DFT results

ScMgMo (space group P4/nmm); anisotropic Eliashberg theory in r²SCAN; anisotropic Migdal–Eliashberg critical temperature Tc (r²SCAN, SOC-corrected where applicable): 0.1 K